We ran DFT (r2SCAN) on an O atom (bonded to 1 In, 1 Ga and 2 Zn; 3.40 Å from the defect) at interstitial H (charge +1; as a hydroxyl; nearest metals In at 2.6 Å, In at 2.7 Å, Zn at 2.8 Å, Zn at 3.0 Å and In at 3.1 Å) in amorphous InGaZnO₄ with a low mass density of 5.53 g cm⁻³ (remark: such values missed their lab check; a learned potential made the glass) and found that its quadrupole coupling C_Q of ¹⁷O is -1.70 MHz and its field-gradient asymmetry η is 0.68.

When an O atom (bonded to 3 Ga at 1.83 to 1.89 Å) in amorphous ternary oxide containing indium and gallium in a mole ratio of 1 to 2 (defect-free, quenched sample 2) is calculated with LAK on r²SCAN geometries (remark: such values missed their lab check; a learned potential made the glass), the quadrupole coupling C_Q of ¹⁷O is 5.10 MHz.

We ran LAK on r²SCAN geometries on an O atom (bonded to 2 In and 1 Ga; 3.87 Å from the defect) at an O vacancy holding one H (charge +1; as H on metal; the missing O was bonded to 2 In and 2 Zn; nearest metals Zn at 1.8 Å, In at 2.2 Å, Zn at 2.6 Å, In at 3.1 Å and Ga at 3.1 Å) in amorphous InGaZnO_x (In/Ga/Zn molar ratio 3/1/1) (remark: such values missed their lab check; a learned potential made the glass) and found that its quadrupole coupling C_Q of ¹⁷O is 2.96 MHz.

When an O atom (bonded to 1 In and 2 Ga; 1.60 Å from the defect) at interstitial H (charge -1; as a hydroxyl; nearest metals Ga at 2.3 Å, In at 2.5 Å, Ga at 2.6 Å, In at 2.8 Å and Ga at 2.9 Å) in amorphous InGaZnO_x (In/Ga/Zn molar ratio 1/2/1) is calculated with LAK on r²SCAN geometries (remark: such values missed their lab check; a learned potential made the glass; it may ionize in a larger cell; metals trap two of the electrons, and in HSE06 such forms are almost never as stable as charge +1; includes a lasting rearrangement of the glass), the quadrupole coupling C_Q of ¹⁷O is 4.37 MHz.